Crystal & Space group & System & Functional & Remark & ΔE$_{sub}$ [eV] \\
\hline
MgLaPt & P4/nmm & Cd substitutional on Mg (CdMg), 1 in 8 & PBEsol & - & -0.01 \\
Nb$_2$Sn$_3$S$_6$Se$_4$ & P1 & Ta substitutional on Sn (TaSn) (next to 4 S and 2 Se), 1 in 6 & r2SCAN+rVV10 & doubtful: it includes the strain energy of another functional's geometry & -1.56 \\
In3Ga2AlAs6 & P2 & Pb substituting for In (site 2 of 2), 1 in 6 & PET-OMAD-S (machine-learned potential) & - & 1.09 \\
In$_6$GaPAs$_6$ & Cm & Si substitutional on As (SiAs) (site 2 of 6), 1 in 18 & PBEsol & - & 1.40 \\